First-principles data

According to HSE06, Ba2Ag4SbAs3 in P-4m2 has a calculated band gap of 0.0 eV.

According to HSE06, hexagonal AlEu3Na3P4 in P63mc, No. 186 has a calculated band gap of 0.9 eV.